Q: What does LDA give for CoNi4Al2Si3 (Amm2) (remark: doubtful: it includes the strain energy of another functional's geometry)?
A: The energy of mixing from CoNi4Al5 and CoNi4Si5 in the Cmmm structure is -51.72 meV/atom.

Task: estimate the LDA result for CoNi4Al3Si2 (Amm2) (remark: doubtful: it includes the strain energy of another functional's geometry).
Answer: energy of mixing from CoNi4Al5 and CoNi4Si5 in the Cmmm structure -51.20 meV/atom